With LAK on r²SCAN geometries, we obtain for an O atom (bonded to 2 Ga and 1 Zn; 2.75 Å from the defect) at an O vacancy holding two H (charge 0; as two H on metals; the missing O was bonded to 2 Ga and 1 Zn; nearest metals Ga at 1.8 Å, Zn at 2.0 Å, Zn at 3.0 Å, Zn at 3.1 Å and Ga at 3.2 Å) in amorphous Ga-Zn oxide (Ga:Zn = 1:1) (remark: such values missed their lab check; a learned potential made the glass; includes a lasting rearrangement of the glass) a NQCC C_Q for ¹⁷O of 4.61 MHz.
Calculations on an O atom (bonded to 2 In and 1 Ga; 3.89 Å from the defect) at an O vacancy holding one H (charge -1; as H on metal; the missing O was bonded to 2 In and 2 Ga; nearest metals In at 1.9 Å, Ga at 2.1 Å, In at 2.2 Å, Ga at 2.3 Å and Ga at 3.4 Å) in amorphous In-Ga mixed oxide with a molar In-to-Ga ratio of 2:1 with HSE06 on r²SCAN geometries (remark: such values missed their lab check; a learned potential made the glass; it may ionize in a larger cell; metals trap two of the electrons, and in HSE06 such forms are almost never as stable as charge +1; includes a lasting rearrangement of the glass) yield a NQCC C_Q for ¹⁷O of -3.84 MHz.
Calculations on an O atom (bonded to 4 In; 2.90 Å from the defect) at an O vacancy holding two H (charge 0; as two H on metals; the missing O was bonded to 2 In and 2 Zn; nearest metals Zn at 2.1 Å, In at 2.3 Å, In at 2.5 Å, In at 3.0 Å and Zn at 3.3 Å) in amorphous In-Zn mixed oxide with a molar In-to-Zn ratio of 2:1 with HSE06 on r²SCAN geometries (remark: such values missed their lab check; a learned potential made the glass; includes a lasting rearrangement of the glass) yield a NQCC C_Q for ¹⁷O of -2.95 MHz.
With HSE06 on r²SCAN geometries, we obtain for an O atom (bonded to 2 In and 1 Ga; to 3 In and 1 Ga without the defect; 2.69 Å from the defect) at an O vacancy holding one H (charge -1; as H on metal; the missing O was bonded to 2 In and 1 Ga; nearest metals Ga at 1.6 Å, In at 1.6 Å, In at 2.8 Å, Ga at 3.2 Å and Zn at 3.5 Å) in amorphous InGaZnO_x (In/Ga/Zn molar ratio 2/1/2) (remark: such values missed their lab check; a learned potential made the glass; it may ionize in a larger cell; metals trap two of the electrons, and in HSE06 such forms are almost never as stable as charge +1) a NQCC C_Q for ¹⁷O of 4.45 MHz.